Computed values

DFT (r2SCAN) gives Cd-doped wurtzite ZnO with Cd on 33.3% of cation sites (σ = 0, Zn$_{32}$Cd$_{16}$O$_{48}$ SQS (one configuration), homogeneous P reversal, wurtzite → h-BN-like → inverted wurtzite) (remark: not checked against measurements) a polarisation switching barrier of 96.8 meV per formula unit, an end-point energy difference of the switching path (final minus initial) at fixed dopant arrangement of 0.1 meV per formula unit and a spontaneous polarization P$_{s}$ (half the switched charge along c) of 77.0 μC/cm2.

r2SCAN molecular dynamics predicts that the O primary knock-on atom (PKA) in Al$_{2}$O$_{3}$ (corundum phase, 190 atoms, 0 K, one run, recoil atom 4-fold coordinated by Al, initial kinetic energy 22.6 eV, directed at ≈3° to [-1010] and 48° to the vector toward a coordinating atom, along a line passing 0.1 Å from the O atom 2.5 Å in front) has a displacement of the primary knock-on atom from its lattice site at 313.73 fs of 2.31 Å.

ωB97M(2)//PBE0-D3(BJ) gives the gas-phase reaction HfEt4 → HfHEt3 + C2H4 (remark: not checked against measurements) a reaction enthalpy at 298 K of 128.3 kJ mol⁻¹.

ωB97X-D3(BJ) predicts that gaseous BCl2⁻ (singlet, anion of: boron dichloride) has a zero-point energy E$_{ZP}$ of 0.082 eV.

r2SCAN+rVV10 gives the reaction C4H12NOSi* + H* → C4H13NOSi at a full inhibitor layer of bis(dimethylamino)dimethylsilane (bound by SiMe2(NMe2)2 + H* → SiC4H12N* + C2H7N; 1.7 per nm²) on OH-terminated amorphous HfO$_{2}$ (6.7 OH nm⁻²) (simulation cell cross-section 1.19 nm²) (remark: this method missed its lab check on layers' densities and losses; one patch of a glass that a learned potential made) a kinetic barrier of 1.00 eV, a heat of reaction at the DFT energy level (ΔE), to adsorbed products of 0.96 eV, a ΔE$_{rxn}$ (separated products) of 2.64 eV and an energy of desorption of the volatile product of 1.69 eV.

r2SCAN+rVV10 predicts that the etch step (*N)2(*NH)SiF + HF(g) + H2O(g) → (*N)2SiF2···*NH2 + H2O(g) (HF adding across the Si-N back bond (to *NH), with H2O as the proton's relay) on β-Si3N4(0001) with 6.0 OH and 6.0 NH per nm² (1.50 nm² cell) (remark: the surface is metastable, as it has a lower form) has an equilibrium length of the product's new Si-F bond of 1.66 Å and an equilibrium length of the product's new N-H bond of 1.03 Å.

r2SCAN+rVV10 predicts that polar orthorhombic HfO$_{2}$ (space group 29) with cation-site Co at 9.38% and compensating O vacancies on 4.69% of the O sublattice (zero stress, single Hf$_{29}$Co$_{3}$O$_{61}$ SQS, single domain, axis 1 ∥ long axis, axis 3 ∥ P (fluorite reference)) has a clamped-ion piezoelectric coefficient e33 of 0.52 C/m², an e33 − e33^(0), with e33^(0) the clamped-ion term of -1.50 C/m² and a C33 (clamped-ion) of 439 GPa.

RPBE gives a single Cu adatom on two layers of pseudomorphic Ta on Mo(110) (remark: the same calculation in r2SCAN+rVV10 missed its lab check on metal adatoms; the added element's arrangement is assumed) a ΔE$_{ads}$ from the free atom (negative = exothermic) of -3.284 eV.

transition-state theory on r2SCAN+rVV10 predicts that the reaction SiH2Cl2 → SiH2Cl* + Cl* on bare Si$_{0.5}$Ge$_{0.5}$(100) slab whose surface dimers are buckled with p(2×2) periodicity (1.22 nm² supercell, gas pressure 10 Pa) (remark: this method missed its lab check on sticking probabilities; a lower path may exist; a lower, reacted state exists; one random arrangement of the alloy) has an Arrhenius E$_{a}$ of the reaction from the adsorbed state at 250 °C of 0.16 eV, a log10 A (s⁻¹), reaction from the adsorbed state, 250 °C of 11.6, a log10 of the surface reaction rate constant relative to the adsorbed state, k in s⁻¹, T = 250 °C of 10.1, a log10 of the reverse rate constant in s⁻¹ at 250 °C of -3.0 and a log₁₀ of the forward reaction rate per surface site (s⁻¹) at 250 °C, back reaction ignored of 2.1.

r2SCAN with semicore states predicts that an O atom (bonded to 2 Ga and 1 Zn at 1.80 to 1.91 Å) in underdense amorphous InGaZnO$_{4}$ of density 5.24 g/cm³ (defect-free quenched configuration #2) (remark: such values missed their lab check; a learned potential made the glass) has a NQCC C_Q for ¹⁷O of 5.47 MHz.

DFT (r2SCAN) gives Al replacing Ni at the coincidence interface between NiAl(110) and Ru(0001) (substituting for Ni 1.3 Å from the interface plane, one antisite atom per 0.93 nm², matched at 8:15 surface cells, rotated by 30°, Ru strained by -0.2% and -2.2%) (remark: not checked against measurements; an idealized interface, with no sites tried inside the Ru) a segregation energy relative to a substitutional site in bulk NiAl (negative = favorable segregation) of -1.10 eV.

ωB97M-V//ωB97X-D3(BJ) gives the gas-phase dissociation SnCl2 → SnCl + Cl (remark: not checked against measurements) an energy required to break the bond at T = 0 K of 3.91 eV.

RPBE//rev-vdW-DF2 predicts that *CHNH$_{2}$ → *NH$_{2}$ + *CH on the Si-terminated (10-12) facet of NbSi$_{2}$ (remark: not checked against measurements; the surface itself rearranges) has a ΔE of reaction with adsorbates at infinite separation of -1.38 eV.

DFT (r2SCAN) predicts that one oxygen atom introduced into the amorphous W$_{2}$N structure (averaged over cells) (remark: not checked against measurements; a cell of the glass isn't fully settled; one hop may have a higher saddle; a learned potential made the glass) has a zero-point correction to the activation energy of permeation (from triplet O2 gas) of 0.02 eV and a zero-point correction to the activation energy of diffusion of -0.02 eV.

PBEsol ΔSCF on r2SCAN+rVV10 geometries gives a C atom (bonded to 3 H and C, and to Ti of the surface; one of 2 alike) of intact adsorbed GaEt3 on bare C54-TiSi2(001) (coverage 0.64 per nm²) (remark: not checked against measurements; the thin slab distorts; the surface is metastable, as it has a lower form; at best metastable, as a reacted form is lower) a ΔE$_{B}$(C 1s) relative to C bonded to 3 H and C in GaEt3(g), after adding the adsorbate-free surface's work function Φ of -1.55 eV.

hybrid DFT (HSE06) gives $\mathrm{Au_{i}}$ in hexagonal GaN (total magnetization (μB): 0 for q = +1, 1 for q = 0, metastable minimum for q = +1) a (0/1+) donor level above the valence band of 2.93 eV and a (0/1+) donor level below the conduction band of 0.29 eV.

PBEsol on rescaled r2SCAN geometries predicts that a free-standing 2.98 nm thick (100) film of Ta in Im-3m (18 atomic layers) (remark: not checked against measurements) has an energy per atom relative to the bulk crystal at 0 K of 0.206 eV per atom and an energy relative to bulk, normalised to the nominal surface area (T = 0 K) of 2.75 J m⁻².

DD-r2SCAN gives O on C's site in 3C-SiC in F-43m (in its lowest form at each charge) (remark: not checked against measurements) a lowest principal value of the force dipole tensor at defect charge q = 0 (positive when it dilates the crystal) of -3.3 eV, an intermediate eigenvalue of the elastic dipole tensor in charge state 0 (positive for lattice expansion) of -3.3 eV and a highest principal component of the elastic dipole tensor, P$_{max}$ (charge state 0, positive for expansion of the host) of 9.9 eV.

r2SCAN-D4/SMD//B3LYP-D4 gives the aqueous cleavage of the Si-N bond of Si(CH3)2(NH2)-NHSiH3 (a cluster model of SiCN) by HF (3 further explicit waters, etchant at 1 mol/L, associative path) (remark: this method missed its lab check; probably overstates the barrier, as another protonated group would leave first; ωB97M-V's Si-N barriers are far below those from measured etch rates) a largest free energy barrier at 25 °C measured from the reactants or any preceding minimum of 46.1 kJ mol⁻¹ and a base-10 logarithm of the per-bond Eyring rate in s⁻¹ at 25 °C and an etchant concentration of 1 mol L⁻¹ of 4.7.

r2SCAN-D4//ωB97X-D3(BJ) predicts that the gas-phase reaction HfI4 + cyclo[OSiH2OSiH2] → Hf(OSiH2OSiH2I)I3 (second reactant: a molecular model of a siloxane ring of two Si; surface modeled: silica) (remark: not checked against measurements; the new group bends back onto the metal, which a surface may not allow; the bond is only partly broken in the product) has an enthalpy of reaction at 298 K of -120.6 kJ mol⁻¹.

DFT (r2SCAN) gives the C40 TaSi2(0001) / 4 atomic planes of hcp Ru(0001) / C40 TaSi2(0001) junction (listed from the bottom up, matched at 1:3:1 surface cells, strained by up to 1.3%, close-packed rows parallel) (remark: an idealized interface; a lower structure may exist) a net areal charge density σ$_{Bader}$ of the lower TaSi$_{2}$ of 3.7 e/nm², a Q$_{Bader}$/A of the Ru of -8.4 e/nm² and a Q$_{Bader}$/A of the upper TaSi$_{2}$ of 4.7 e/nm².

HSE06 on r2SCAN geometries predicts that an O atom (bonded to 3 In and 1 Ga; 3.87 Å from the defect) at an O vacancy holding one H (charge -1; as H on metal; the missing O was bonded to 2 In and 2 Zn; nearest metals Zn at 1.8 Å, In at 2.0 Å, Zn at 2.3 Å, In at 2.7 Å and In at 3.7 Å) in non-crystalline In–Ga–Zn oxide with [In]:[Ga]:[Zn] = 5:1:6 (remark: such values missed their lab check; a learned potential made the glass; it may ionize in a larger cell; metals trap two of the electrons, and in HSE06 such forms are almost never as stable as charge +1) has a NQCC C_Q for ¹⁷O of -1.79 MHz.

HSE06 on r2SCAN geometries gives an O atom (bonded to 3 In and 1 Ga; 3.22 Å from the defect) at interstitial H (charge -1; as a hydroxyl; nearest metals In at 2.3 Å, Zn at 2.4 Å, In at 2.5 Å, Zn at 2.5 Å and In at 2.7 Å) in non-crystalline In–Ga–Zn oxide with [In]:[Ga]:[Zn] = 4:1:1 (remark: such values missed their lab check; a learned potential made the glass; it may ionize in a larger cell; metals trap two of the electrons, and in HSE06 such forms are almost never as stable as charge +1) a NQCC C_Q for ¹⁷O of 3.14 MHz.

RPBE//r2SCAN+rVV10 gives the reaction Al* + 3 F* + 3 CH4(g) → Al(CH3)3(g) + 3 HF(g) at the added Al atom (originally bonded to 5 F) on α-AlF3(01-12) with one added AlF3 unit (1.92 nm² cell) (remark: r2SCAN+rVV10 missed its lab check on which materials etch) an overall reaction energy, normalized per atom removed of 7.42 eV.